First-principles data

Formula; Symmetry; Functional; Remark; Highest zone-center phonon frequency [cm-1]
Co2Ni3Si10; R-3m; SevenNet-l3i5 (machine-learned potential); without LO-TO splitting; 407